DFT results

r2SCAN+rVV10 predicts that the band of the rock of CH3 bonded to N (mixed with the antisymmetric N-C stretch of CH3 bonded to N; torsion of OH bonded to Si; the 2nd highest in wavenumber of 3 such; 9 modes per cell) at the reacting site after the step Hf-O-H* + Hf(NMe2)4 → Hf-O-Hf(NMe2)3* + HNMe2 (earlier: HfCl4 binds at O-H and loses Cl as HCl, then H2O replaces the grafted group's Cl with OH, releasing HCl (three times)) on low-cristobalite SiO₂(101) (single-silanol coverage: 4.9 nm⁻²) (1.6 nm² surface cell) (remark: such values missed their lab check in r2SCAN+rVV10; the product may have lower forms) has a lower end of the band's harmonic frequency range of 1081 cm-1 and an upper end of the band's harmonic frequency range of 1175 cm-1.
r2SCAN+rVV10 gives the band of the antisymmetric C-H stretch of CH3 bonded to Si (2 modes per cell) at the reacting site after the step Ga(CH3)3(g) → Ga(CH3)2* + CH3* (at two bonded surface atoms (bare Si and bare Si)) on Si(110) surface with all other sites capped by H (1.3 nm² surface cell) (remark: the product may have lower forms) a lower end of the band's harmonic frequency range of 3087 cm-1 and an upper end of the band's harmonic frequency range of 3108 cm-1.
r2SCAN+rVV10 predicts that the band of the Si-N stretch of NH2 bonded to Si (mixed with the motion of the slab's own bonds; 6 modes per cell) at the reacting site after the step N-H* + MoF6 → N-MoF5* + HF on β-Si3N4(0001) with 6.0 NH2 and 6.0 NH per nm² (1.5 nm² cell) (remark: such values missed their lab check in r2SCAN+rVV10; other bonds also changed, which the equation doesn't show; the product may have lower forms) has a lower end of the band's harmonic frequency range of 850 cm-1, an upper end of the band's harmonic frequency range of 896 cm-1, a harmonic wavenumber ν̃ probed by a surface-normal electric field of 878 cm-1 and a harmonic wavenumber for an electric field parallel to the surface of 868 cm-1.